Compound	Symmetry	System	Functional	Remark	Result
Si3Ge (P-4m2) with Tl on 6.25% of the Ge sites (7.5×10²⁰ cm⁻³)	-	ordered alloy, periodic array of neutral dopants, at the undoped r2SCAN lattice, no spin-orbit coupling	LAK on r2SCAN geometries	not checked against measurements	shift on doping of the lowest level into which the valence band edge splits -0.744 eV; spectral weight of the lowest level into which the valence band edge splits 13 %; shift on doping of the second-lowest level into which the valence band edge splits 0.214 eV; spectral weight of the second-lowest level into which the valence band edge splits 84 %
W-doped MgZnO2 (Pmc2₁), 6.25% W_Mg, 1.3×10²¹ cm⁻³	-	ordered alloy, periodic neutral dopants, undoped r2SCAN lattice, site symmetry m, no SOC	DFT-r2SCAN	not checked against measurements; another form is close in energy, and other methods may prefer it	theoretical mean energy of the second-lowest majority-spin impurity band in the gap (above the valence band edge) 2.65 eV; theoretical bottom of the second-lowest majority-spin impurity band in the gap (above the valence band edge) 2.65 eV; theoretical top of the second-lowest majority-spin impurity band in the gap (above the valence band edge) 2.66 eV; filling of the second-lowest majority-spin impurity band in the gap 100 %; share on W of the second-lowest majority-spin impurity band in the gap 69 %; share on W's neighbors of the second-lowest majority-spin impurity band in the gap 22 %
the reaction Rh(CH2CHCH2)(CO)2* + O* → Rh(CO)2* + CH2CH(CH2)O* on Rh(211) precovered with 7.5 O per nm²	-	1.07 nm² cell	harmonic transition-state theory on r2SCAN+rVV10//rev-vdW-DF2	the same calculation in rev-vdW-DF2 missed its lab check on clean surfaces' barriers; the layer rearranges into a higher form than its reference, and a lower one may exist; the barrier may be too low, as DFT didn't follow the whole path; DFT didn't follow the whole path; the slab's lower magnetic state isn't used; may be too fast, as any rise to the separated fragments isn't counted	log10 of the forward rate constant in s⁻¹ (200 °C, per site at unit coverages) -6.1; log10 of the forward rate constant in s⁻¹ (300 °C, per site at unit coverages) -2.9; log10 of the forward rate constant in s⁻¹ (400 °C, per site at unit coverages) -0.7
[Hg(C2H7NO)(OH)]+ in water	-	distorted T-shaped, singlet, ligand bound by 1 alcohol OH and 1 amine N, protonated at coordinated alcohol O; ligand, in any protonation state: ethanolamine	B3LYP-D4/C-PCM with no outer waters	-	bond length from Hg to the ligand's amine N 2.103 Å; bond length from Hg to the ligand's alcohol OH 2.727 Å; bond length from Hg to hydroxide 1.998 Å
4H-silicon carbide	-	Ti_Si-Cl_C complex, 4H polytype, charge -1, spin 1, on the quasi-cubic site of C and the quasi-cubic site of Si, about Cs symmetry, nucleus: Si with 4 C at 1.81 to 1.91 Å, 3.17 Å from the atom with the most spin, mean of 2 alike	r2SCAN on HSE06 geometries	-	net spin on the atom (in its Voronoi cell) 0.013 electrons
anatase TiO2(001) with a terminal hydroxyl coverage of 4.7 OH/nm²	-	reaction O-Ti(OMe)3* + H2O → O-Ti(OH)(OMe)2* + MeOH (co-reactant's ligand exchange; following O-H* + Ti(OMe)4 → O-Ti(OMe)3* + MeOH; the grafted Ti is bonded to one O and one OH of the surface), surface cell area 1.28 nm²	RPBE//r2SCAN+rVV10	not checked against measurements	adsorption energy before reaction (negative if bound) -0.09 eV; reaction energy (from the separated reactants to the separated products) -0.20 eV; reaction energy (from the separated reactants to the separated products, at the best site found) 0.04 eV; reaction energy (from the separated reactants to the adsorbed products, before desorption) 0.08 eV; desorption energy of the gaseous product -0.29 eV
amorphous gallium zinc oxide with an atomic Ga:Zn ratio of 1:2	-	Zn atom (neighbours O at 1.94, 2.00, 2.05, 2.19 and 2.25 Å; nearest metal Ga at 2.75 Å; 4.49 Å from the defect) at an O vacancy (charge +1; the missing O was bonded to 2 Ga and 1 Zn; nearest metals Zn at 1.4 Å, Ga at 2.1 Å, Ga at 2.5 Å, Ga at 2.7 Å and Ga at 3.3 Å)	LAK on r2SCAN geometries	a learned potential made the glass; this form is never the stable one in HSE06	net s spin on the atom (in its PAW sphere) 0.003 electrons; net p spin on the atom (in its PAW sphere) 0.002 electrons; net d spin on the atom (in its PAW sphere) 0.001 electrons
zirconium trialuminide	#139	free-standing 1.15 nm diameter [100] nanowire, D0₂₃-type, 24 atoms per period along the axis, Al18Zr6	DFT-r2SCAN	-	share of the bulk's bonds lost in the ideal cut (bonds of up to 3.4 Å) 26 %; share of undercoordinated atoms in the ideal cut 75 %
MoOCl3* dissociation to MoOCl2* + Cl* on NH/Mo(110) with 10.7 NH species/nm²	-	1.12 nm² surface supercell	rev-vdW-DF2	this method missed its lab check on clean surfaces' barriers; the layer rearranges into a higher form than its reference, and a lower one may exist	energy of the transition state relative to the gas-phase reactant -2.55 eV; energy of the transition state less that on the clean surface, both relative to the gas 2.61 eV
amorphous gallium zinc oxide with an atomic Ga:Zn ratio of 5:1	-	Ga atom (neighbours O at 1.92, 1.95, 2.06 and 2.09 Å; H at 1.54 Å; nearest metal Ga at 3.02 Å; 1.54 Å from the defect) at an O vacancy holding one H (charge -1; as H on metal; the missing O was bonded to 3 Ga; nearest metals Ga at 1.6 Å, Ga at 1.7 Å, Ga at 2.1 Å, Ga at 3.2 Å and Ga at 3.6 Å)	HSE06 on r2SCAN geometries	such values missed their lab check; a learned potential made the glass; metals trap two of the electrons; the sign means little, as η is near 1	quadrupole coupling C_Q of ⁷¹Ga 22.4 MHz; field-gradient asymmetry η 0.97
tungsten disilicide	#139	Sc_W center, chemical-potential range limited by precipitation of the pure elements or by vacancies forming spontaneously, without other compounds as competing phases	DFT-r2SCAN	not checked against measurements; may not be converged with the cell's size	solution energy (W-rich, Sc from bulk Sc) 1.10 eV; solution energy (Si-rich, Sc from bulk Sc) 0.17 eV
AlN(10-10) with one NH2 on each surface Al atom and one H on each surface N atom	-	C atom (in C6H18HfN3; bonded to 3 H and N; one of 6 alike) of the adsorbed product of the step N-H* + Hf(NMe2)4 → N-Hf(NMe2)3* + HNMe2, θ = 1.08 nm⁻²	PBEsol ΔSCF on r2SCAN+rVV10 geometries	not checked against measurements; the product may have lower forms	core-level C 1s binding-energy shift (relative to C bonded to 3 H and N in gaseous Hf(NMe2)4, a mean over 8 such atoms) -1.51 eV
gaseous Si(CH2SiMe3)F3	-	name: trifluoro(trimethylsilylmethyl)silane	G0W0@ωB97X-D3(BJ)//ωB97X-D3(BJ)	-	binding energy of occupied level 13 (counted from the highest, with levels of like energy grouped) 16.5 eV; binding energy of occupied level 14 (counted from the highest, with levels of like energy grouped) 17.1 eV; binding energy of occupied level 15 (counted from the highest, with levels of like energy grouped) 18.0 eV; binding energy of occupied level 16 (counted from the highest, with levels of like energy grouped) 19.8 eV
amorphous indium zinc oxide with an atomic In:Zn ratio of 1:3	-	Zn atom (neighbours O at 1.87, 1.89 and 1.90 Å; nearest metal Zn at 2.72 Å; 3.52 Å from the defect) at interstitial H (charge +1; as a hydroxyl; nearest metals Zn at 2.3 Å, Zn at 2.5 Å, In at 2.6 Å, In at 2.9 Å and Zn at 2.9 Å)	r2SCAN ΔSCF	not checked against measurements; a learned potential made the glass; includes a lasting rearrangement of the glass; without the cell's charged background, about 0.2 eV higher per unit of positive charge	core-level Zn 2p binding-energy shift (relative to its element's mean in the defect-free film) 0.60 eV
amorphous 1:1:2 indium-gallium-zinc oxide	-	O atom (bonded to 3 In and 1 Zn; 3.99 Å from the defect) at an O vacancy holding two H (charge +2; as one H on metal and a hydroxyl; the missing O was bonded to 1 In, 1 Ga and 2 Zn; nearest metals Zn at 2.0 Å, Zn at 2.0 Å, In at 2.2 Å, Ga at 2.4 Å and Zn at 3.4 Å)	HSE06 on r2SCAN geometries	such values missed their lab check; a learned potential made the glass	quadrupole coupling C_Q of ¹⁷O -2.73 MHz
α-quartz SiO2	P3221	Al on Si's site next to Mg on Si's site, in its lowest form at each charge	DFT-HSE06	the pair may not be bound; its two charges lie on unlike sites or axes; not checked against measurements	transition level above valence band (-1/-2) 3.40 eV
GaF3(01-12) surface at its five-coordinated site	-	ligand transfer F* + Ga(NMe2)3 → NMe2* + GaF(NMe2)2, which hands NMe2 to a top Ga atom (originally bonded to 5 F), surface unit cell of 2.01 nm²	r2SCAN+rVV10	this method missed its lab check on barriers; a higher saddle may lie on the way; a lower path may exist; other bonds change too; the saddle may be that of another motion	overall barrier (largest rise from any state to a later one, desorption included) 3.17 eV
aluminum antimonide	-	Hf_Al center, defect charge +1, conc. 1E20 cm-3, temp. 300 K, relaxation-time approx., w/o free-carrier scattering	PBEsol (partly with r2SCAN force constants) + T-matrix and Boltzmann transport	the same calculation in r2SCAN missed its lab check on dopants that give free carriers; the defect's scattering is probably a little low	phonon frequency (below which 50% of the heat is carried) 1.1 THz; phonon mean free path (below which 50% of the heat is carried) 150 nm
diamond(100)-(2×1):H, one H on each dimer atom	-	etch step H2O2(g) → H2O (near the surface, with no covalent bond to it) + O (on a further C and a further H), with the surface's C-H parted (the first reaction of H2O2 near the C-C back bond of (*C)2(*CH)CH), surface unit cell of 1.01 nm²	rev-vdW-DF2//r2SCAN+rVV10	not checked against measurements	adsorption energy before reaction (negative if bound) -0.17 eV; reaction energy (from the separated reactants to the product) -2.97 eV
C at the Σ3 (112) symmetric tilt boundary with a [1-10] tilt axis in fcc iridium	-	interstitial segregant, 2.76 atoms/nm² of boundary	PBEsol + spin-orbit coupling + Landauer transport	the same calculation in r2SCAN missed its lab check on pure metals' clean boundaries; may not be converged	specific resistance added to the clean boundary's -0.022 fΩ m²; specific resistance 0.580 fΩ m²; mean electron reflection probability 52.4 %; Landauer conductance per area 0.9038 ×10¹⁵ S/m²
H2PO4⁻-induced rupture of the Si–O linkage of Si(OH)F2-OH in aqueous medium	-	3 additional explicit water molecules, 1 M etchant, associative mechanism	ωB97M-V/C-PCM//B3LYP-D4	this method missed its lab check	Gibbs energy of the reactant complex relative to the separated reactants (25 °C) -21.2 kJ/mol; Gibbs energy of the first transition state relative to the separated reactants (Si-O forms, 25 °C) 3.6 kJ/mol; Gibbs energy of the first intermediate relative to the separated reactants (adduct, 25 °C) -15.3 kJ/mol; Gibbs energy of the second transition state relative to the separated reactants (H transfer, 25 °C) 18.5 kJ/mol; Gibbs energy of the second intermediate relative to the separated reactants (adduct, 25 °C) 15.8 kJ/mol; Gibbs energy of the third transition state relative to the separated reactants (Si-O breaks, 25 °C) 22.3 kJ/mol
clean Cu(100)	-	C atom (bonded to 2 H and C, and to Cu of the surface; one of 2 alike) of intact adsorbed C2H4, θ = 0.99 nm⁻²	PBEsol ΔSCF on r2SCAN+rVV10 geometries	-	core-level C 1s binding energy (from the Fermi level, calibrated to one measured line) 284.10 eV
polar orthorhombic (Pca21) Hf0.5Zr0.5O2 with Ge on 6.25% of the cation sites and Ti on 6.25% of the cation sites	-	stress-free, one Hf14Zr14Ge2Ti2O64 SQS, homogeneous ferroelectric reversal, oxygen shifting across the cation planes via the Pbcm phase	DFT-r2SCAN	not checked against measurements	switching barrier 161.9 meV per formula unit; energy of the reversed state relative to the start, with the dopants left in place 0.0 meV per formula unit; spontaneous polarization (half the charge switched along c) 85.9 μC/cm²
Mo–O bond cleavage in MoO2(OH)-OMoO2OH (a cluster model of MoO3) by HBr in aqueous solution	-	explicit solvation by 3 extra waters, 1 molar etchant in preassociated form, bond from metal to entering group formed first	ωB97M-V/SMD//B3LYP-D4	this method missed its lab check; the vibrations don't confirm a saddle; the metal has fewer neighbors than in many solids, so may react far more easily than its film; the metal may hold too few waters; ωB97M-V's barriers on metals are below measured ones; forms with a further bridge, which can be much lower, were left out	gas-phase electronic part of the Gibbs energy barrier at 25 °C 20.8 kJ/mol; continuum solvation part of the Gibbs energy barrier at 25 °C 17.7 kJ/mol; zero-point part of the Gibbs energy barrier at 25 °C 0.6 kJ/mol; entropic (-TΔS) part of the Gibbs energy barrier at 25 °C 8.1 kJ/mol
bare α-Al2O3(1-102) slab	-	etch step *AlCl2 + HCl(g) → *AlCl2-Cl + H (on 1 Cl) (HCl splitting its H-Cl bond; once the site has reacted with 2 HCl), 1.22 nm² supercell	RPBE//r2SCAN+rVV10	not checked against measurements; other bonds change too; the product isn't quite the equation's	reaction energy (from the separated reactants to the product) -0.01 eV
wurtzite Al0.67Sc0.33N with 2.08% Zn and 2.08% Ti on the cation sublattice	-	zero external stress, single Al30Sc16TiZnN48 SQS cell, concerted ferroelectric switching via layered hexagonal geometry	HSE06 on r2SCAN+rVV10 geometries	-	theoretical band gap (at the transition state) 2.84 eV
amorphous In-Ga-Zn oxide (In:Ga:Zn = 1:3:2)	-	O atom (neighbours Ga at 1.81 Å (which has 5 O), Zn at 1.87 Å (5 O), Zn at 2.01 Å (4 O); 3.03 Å from the defect) at an O vacancy holding one H (charge +1; as H on metal; the missing O was bonded to 3 Ga; nearest metals Ga at 1.8 Å, Ga at 1.8 Å, Ga at 3.3 Å, Ga at 3.4 Å and Ga at 3.4 Å)	HSE06 on r2SCAN geometries	such values missed their lab check; a learned potential made the glass	quadrupole coupling C_Q of ¹⁷O -2.78 MHz; field-gradient asymmetry η 0.62
RhSi	Pnma	Cl trapped at a vacancy of Si, Cl next to 6 Rh and 2 Si	DFT-r2SCAN	-	Bader charge of Cl -0.48 e; Bader volume of Cl 15.1 Å³
bare tetragonal SrTiO3(001), TiO2-ended	-	ordered monolayer of the thiol C4H10S (R-SH → RS* + H*, R = butyl, H* on a surface anion), 4.95 molecules per nm², 3 per cell	BEEF-vdW on rev-vdW-DF2 geometries	this kind of calculation missed its lab check; such changes were mostly too negative; protons moved, so the layer isn't quite the equation's product	change in work function on coating (the step in the vacuum level, with no band bending) -0.21 eV
Rh(C2H5)(PF3)2···Al(C2H5)2Cl product complex formed by gas-phase ligand exchange between RhCl(PF3)2 and Al(C2H5)3	-	multiplicity = 1	PW6B95-D3(BJ)//ωB97X-D3(BJ)	not checked against measurements	enthalpy at 298 K relative to the separated reactants -201.0 kJ/mol
PtAl2	Fm-3m	fluorite-type structure, in shear on (111) along [11-2], other stresses relaxed	DFT-r2SCAN	-	distance between the Al-Al neighbours that the load stretches most (at 0% shear strain) 2.949 Å; distance between the Al-Al neighbours that the load stretches most (at 1.4% shear strain) 2.965 Å; distance between the Al-Al neighbours that the load stretches most (at 3.5% shear strain) 2.990 Å; distance between the Al-Al neighbours that the load stretches most (at 7% shear strain) 3.037 Å; distance between the Al-Al neighbours that the load stretches most (at 10.5% shear strain) 3.091 Å; distance between the Al-Al neighbours that the load stretches most (at 14% shear strain) 3.163 Å
intermediate in aqueous HO2⁻ oxidation of the Si-Ge bond in the Si(OH)F2-GeH3 SiGe cluster model	-	3 further explicit waters, etchant at 1 mol/L, multistep oxidation; at this point: adduct	B3LYP-D4/C-PCM	-	Si-Ge distance (bond to the leaving group) 2.416 Å